Calculated properties

Task: estimate the PBE+U result for Au2FeF8 (space group P21/c).
Answer: net magnetic moment μ 0.36 μB per atom

Q: What does DFT (LDA) give for MoYSe3 (space group P3m1) (uniaxial strain ∥ [11-20]: -0.75%)?
A: The net magnetic moment μ is 0.00 μB per atom.

Task: estimate the optB88-vdW result for HfV3O8 (space group Immm) (at 3 GPa).
Answer: net magnetic moment μ 0.25 μB per atom

Measurements on CdCr2S4 (spinel, Fd-3m) find a saturation moment per atom of 0.86 μB.
Task: estimate the DFT-HSE06 result for spinel cadmium thiochromite (FM state).
Answer: net magnetic moment μ 0.86 μB per atom

Q: What does DFT-PBEsol give for a 2D sheet of FeMnSSe (in-plane uniaxial ε = +2.4%, ⊥ shortest lattice translation) (remark: doubtful)?
A: The net magnetic moment μ is 0.29 μB per atom.

Task: estimate the DFT-PBE result for Ta3VSe8 (space group P3m1).
Answer: net magnetic moment μ 0.08 μB per atom

Task: estimate the DFT-r2SCAN result for potassium manganese(II) phosphate (space group P-1).
Answer: net magnetic moment μ 0.00 μB per atom

Q: What does DFT-PBE give for a sheet of NiBrI?
A: The net magnetic moment μ is 0.67 μB per atom.

When unstrained CrTe (P63/mmc) is measured, the saturation moment per atom is 1.25 μB.
Q: What does DFT-PBE give for NiAs-type CrTe (space group P63/mmc) (-1.2% biaxial strain in the (11-20) plane)?
A: The net magnetic moment μ is 1.66 μB per atom.

Q: What does DFT (LDA) give for ZnNi4Mn2Ge (space group C2/m) (uniaxial strain ∥ [001]: -1.2%)?
A: The net magnetic moment μ is 1.01 μB per atom.

Task: estimate the DFT-r2SCAN result for CoGaO3 (space group Pm-3m) (using the InCoO3 cell parameters) (remark: doubtful).
Answer: net magnetic moment μ 0.36 μB per atom

Task: estimate the DFT-PBEsol result for CoAgCu (space group P3m1) (+4.5% shear strain between [11-20] and [0001]).
Answer: net magnetic moment μ 0.00 μB per atom